Calculated properties

Within r2SCAN+U, Pb2ZnFeO6 (R3) is found to have a volume of 12.4 Å^3/atom.